First-principles data

Formula & Space group & Functional & Formation energy [eV per atom] \\
\hline
LaAc3Ni & Pm-3m & r²SCAN & -0.01 \\